r2SCAN run on AgGeSbO5 (Pna2_1), (110) surface (remark: perhaps lowered by a distortion) finished: surface formation energy = 1.2 J/m2
r2SCAN+rVV10 run on Cs2ZnSnS4 (C2/c), (100) surface finished: surface formation energy = 0.4 J/m2
r2SCAN run on NbZn2 (P63/mmc), (11-22) surface finished: surface formation energy = 2.1 J/m2
r2SCAN+rVV10 run on (BF3)(PF3) (P212121), (010) surface (remark: perhaps lowered by a distortion) finished: surface formation energy = 0.1 J/m2
r2SCAN run on Tl3InSb2Te2Se4 (C2/m), (20-1) surface finished: surface formation energy = 0.2 J/m2
r2SCAN run on Cs2HgCdBr6 (Fm-3m), (211) surface (remark: perhaps lowered by a distortion) finished: surface formation energy = 0.1 J/m2
r2SCAN+rVV10 run on Ag2In2Te3S (C2), (11-1) surface finished: surface formation energy = 0.4 J/m2
r2SCAN+rVV10 run on BaW6Te6 (P-6), (11-20) surface finished: surface formation energy = 0.4 J/m2
r2SCAN+rVV10 run on HfSn2S4 (C2/m), (100) surface finished: surface formation energy = 0.2 J/m2
r2SCAN run on ScTi(BO3)2 (P2_1/c), (001) surface finished: surface formation energy = 1.0 J/m2
r2SCAN run on Sc4Ru3Al (Im-3m), (110) surface finished: surface formation energy = 1.8 J/m2
r2SCAN run on spinel ZnIn2O4 (Fd-3m), (210) surface finished: surface formation energy = 1.3 J/m2
r2SCAN run on Ba2LaGaTe3Se2 (Ima2), (001) surface finished: surface formation energy = 0.4 J/m2
r2SCAN run on Pb4Sn2TaAsO13 (Pmn2_1), (011) surface (remark: may be polar) finished: surface formation energy = 0.8 J/m2
r2SCAN+rVV10 run on InPb2Bi (P4/mmm), (211) surface (remark: perhaps lowered by a distortion) finished: surface formation energy = 0.5 J/m2
r2SCAN+rVV10 run on Sr4Ga8Ge15 (R3), (11-23) surface (remark: may be polar) finished: surface formation energy = 0.9 J/m2